Hf0.5Zr0.5O2:(Ga,Ta) in the polar Pca2₁ phase, on 12.5% and 12.5% of cation sites respectively, zero stress, one Hf12Zr12Ga4Ta4O64 SQS supercell, coherent switching, oxygen moving across the cation planes, Pbcm pathway by HSE06 on r2SCAN+rVV10 geometries -> theoretical Eg (at the transition state) 5.06 eV
polar orthorhombic Hf0.5Zr0.5O2 (space group 29) with a cation-site Ge fraction of 6.25%, (111)-oriented film at -2% epitaxial strain, biaxial, one Hf15Zr15Ge2O64 special quasirandom structure, uniform switching in which polar layers become spacers and vice versa by HSE06 on r2SCAN+rVV10 geometries -> theoretical Eg (at the transition state) 5.77 eV
180° domain wall parallel to (21-30) in BN (wurtzite, P6_3mc), IDB* inversion domain boundary, kinks every 2½ unit cells, wall step by motion of these kinks, biaxial strain of -4% normal to the c axis by r2SCAN+rVV10 (remark: not checked against measurements; small changes of the gap are unreliable) -> theoretical Eg (of a single domain, on the supercell's k-mesh) 5.33 eV, theoretical Eg (with the walls, on the supercell's k-mesh) 5.39 eV, valence band maximum relative to that of a single domain -0.02 eV, conduction band minimum relative to that of a single domain 0.05 eV
oxygen-deficient Al-doped rutile TiO2 (2 Ti-site Al and 1 O vacancy in 16 f.u.), lowest arrangement found, (101) film at 0% biaxial strain, space group Fmm2 by DD-PBE0 on r2SCAN+rVV10 geometries (remark: not checked against measurements; functionals give different space groups; for one orientation of the dopants) -> theoretical Eg 3.30 eV
lanthanum-doped Hf0.5Zr0.5O2 in the polar Pca2_1 phase, La on 6.25% of cation sites with compensating V_O on 1.56% of O sites, biaxially strained (0%) (111) film, single Hf15Zr15La2O63 SQS, coherent polarization reversal through the tetragonal structure by HSE06 on r2SCAN+rVV10 geometries (remark: the tetragonal structure is distorted) -> theoretical Eg (at the transition state) 5.58 eV
monolayer WSe2 on a polar monolayer of α-In2Se3-type In2S3, 2×2 on √3×√3 cells, rotated by 30°, the polar layer strained to fit, the polar layer's dipole towards WSe2, which lies on its fourfold side by HSE06 on r2SCAN+rVV10 geometries (remark: not checked against measurements) -> theoretical Eg 1.75 eV
rock salt AlN with compensating vacancies on 2.08% of the cation sites and compensating vacancies on 2.08% of the N sites, stress-free, Al47N47 cell by r2SCAN+rVV10 (remark: the same calculation in HSE06 missed its lab check) -> theoretical Eg (counting any defect levels) 1.67 eV
perovskite-type SrTiO3 co-doped on the Sr sublattice with 1 Bi and 1 Li per 4 formula units, Pm-symmetry configuration, lowest in energy of those found, stress σ = 0 by HSE06 on r2SCAN+rVV10 geometries (remark: not checked against measurements) -> theoretical Eg 3.88 eV
Ca-Zr co-doped wurtzite GaN with 4.17% Ca and 4.17% Zr on the cation sites, stress-free, single Ga44Ca2Zr2N48 special quasirandom structure, collective polarization reversal through the hexagonal-BN-like intermediate by HSE06 on r2SCAN+rVV10 geometries -> theoretical Eg (at the transition state) 2.61 eV
perovskite-phase SrTiO3 with Ba occupying 3 of the Sr sites in 4 formula units, lowest arrangement found, (001) film at 0% biaxial strain, space group Pm by DFT (LDA) (remark: not checked against measurements; for one orientation of the dopants) -> theoretical Eg 2.03 eV
coherent, periodic (110) multilayer of perovskite-phase SrTiO3 and LaAlO3, 1 and 1 cation planes in turn, stress-free, space group Pmma by DD-PBE0 on r2SCAN+rVV10 geometries (remark: not checked against measurements) -> theoretical Eg 4.36 eV
polar orthorhombic (Pca21) HfO2 with Ce on 6.25% of the cation sites, (001) film at -1% biaxial strain, one quasi-random Hf30Ce2O64 cell, lowest unconstrained path found for polarization reversal in 32 formula units by HSE06 on r2SCAN+rVV10 geometries -> theoretical Eg (at the transition state) 4.14 eV